Calculated properties

Formula & Symmetry & Method & Result \\
\hline
InGa3Sn2 & Cmcm & r2SCAN & Ga–Ga nearest-neighbor distance 2.86 angstrom; shortest Ga–Sn bond length 2.90 angstrom; shortest In–Ga bond length 2.91 angstrom \\
SnVSe$_2$ & R$\bar{3}$m, no. 166 & r2SCAN & shortest V–Se bond length 2.52 angstrom; shortest Sn–Se bond length 2.93 angstrom \\
BePuO4(OH) & C2/c & r2SCAN & shortest O–H bond length 0.97 angstrom; shortest Be–O bond length 1.62 angstrom; shortest Pu–O bond length 1.87 angstrom \\
LaY$_2$Pt & Pnma, no. 62 & r2SCAN & shortest La–Pt bond length 2.86 angstrom; shortest Y–Pt bond length 2.87 angstrom \\
Mn6FeCo5 & Immm & r2SCAN & shortest Mn–Co bond length 2.46 angstrom; shortest Mn–Fe bond length 2.52 angstrom \\
Li2AgAsI6 & R3 & r²SCAN+rVV10 & shortest As–I bond length 2.88 angstrom; shortest Li–I bond length 2.93 angstrom; shortest Ag–I bond length 2.94 angstrom \\
C$_6$H$_{16}$ClN & P31c, no. 159 & r²SCAN+rVV10 & shortest H–N bond length 1.05 angstrom; shortest C–H bond length 1.09 angstrom; shortest H–Cl bond length 2.03 angstrom \\
La$_2$InGe$_2$ & P4/mbm, no. 127 & r2SCAN & Ge–Ge nearest-neighbor distance 2.52 angstrom; shortest In–Ge bond length 3.10 angstrom; shortest La–Ge bond length 3.15 angstrom \\
CaSc2Zn3 & P4/mmm & r2SCAN & shortest Sc–Zn bond length 2.84 angstrom; shortest Ca–Zn bond length 3.16 angstrom \\
La$_2$NiRh$_2$ & Immm, no. 71 & r2SCAN & shortest Ni–Rh bond length 2.56 angstrom; shortest La–Rh bond length 2.89 angstrom \\
Cu$_4$Zr$_7$S$_{16}$ & R3m, no. 160 & r2SCAN & shortest Cu–S bond length 2.27 angstrom; shortest Zr–S bond length 2.50 angstrom \\
LaRhSn$_2$ & Cmcm, no. 63 & r2SCAN & shortest Rh–Sn bond length 2.75 angstrom; shortest La–Rh bond length 3.05 angstrom \\